We ran MACE-MPA-0 (machine-learned potential) on InNi<sub>3</sub> in Pm-3m (+1.2% uniaxial strain along [001]) and found that its lowest zone-center optical phonon frequency (negative if imaginary) is 113.3 1/cm.